Within r2SCAN, the (011) surface of Hf3Zr2Ge3 [Cmcm] is found to have a surface formation energy of 1.87 J/m^2.
Within HSE06, F₁₃Na₅Zr₂ [C2/m] is found to have a calculated band gap of 8.60 eV.
Ag₂Ga₂S₃Te [C2] was studied in r2SCAN, where its calculated direct band gap equals 1.31 eV.
Within r2SCAN, helium in an interstitial position in Ni₂₅Si₉ [P3̄] is found to have an Eb of one added He atom of -3.47 eV, an effective volume of one added helium atom of 6.3 Å3 and a He-induced change in net cell magnetic moment (one atom added) of 0.00 μ_B.
Cu8HfSi3S12 [P1] was studied in B3LYP, where its heat of formation equals -0.69 eV atom⁻¹.
pyrite-type CdS₂ [Pa3̄] was studied in r2SCAN+rVV10, where its total magnetic moment per atom equals 0.00 μB per atom.
Within r2SCAN+rVV10, AsInSe [Pnma] is found to have a bulk elastic modulus of 31 GPa.
Hf₂InMo [Fm3̄m] was studied in r2SCAN+rVV10, where its calculated band gap equals 0.00 eV.